| Formula | Case | Theory | Effective coordination number of Zr | Mean bond length of Zr [Å] | Effective coordination number of O | Mean bond length of O [Å] |
|---|---|---|---|---|---|---|
| ZrO2, polar orthorhombic phase (Pca21) | (001) film, -1% epitaxial strain | r2SCAN+rVV10 | 6.8 | 2.139 | 3.4 | 2.137 |